Calculated properties

PBEsol run on hexagonal La2PdAs2 (space group P63/mmc), (0001) plane strained biaxially by +2% finished: D(E) averaged from about 0.2 eV below to about 0.2 eV above EF = 0.164 states/eV per atom, elastic strain energy = 10.08 meV atom⁻¹, mean in-plane stress (negative in compression) = 3.277 GPa